| Formula | Space group | Case | Theory | Result |
|---|---|---|---|---|
| PdNi$_2$Ag$_3$In$_9$ | No. 156 | - | WC | density of states within about 0.4 eV of the Fermi level 0.318 states/eV per atom |
| eta2-AlCu | C2/m | - | r2SCAN meta-GGA | density of states within about 0.4 eV of the Fermi level 0.201 states/eV per atom |
| NiCu$_2$AgAl | No. 6 | - | r2SCAN meta-GGA | density of states within about 0.4 eV of the Fermi level 0.542 states/eV per atom; spin polarisation near the Fermi level -32.31 %; largest spin moment on one atom 0.460 μB; energy of mixing from NiCu3Al and NiAg3Al in the R3m structure 49.61 meV/atom |
| Sc$_3$Pd$_2$Ge$_4$ | No. 12 | H$_{i}^{×}$ center, 27-atom cell | optPBE-vdW | density of states within about 0.4 eV of the Fermi level 0.385 states/eV per atom |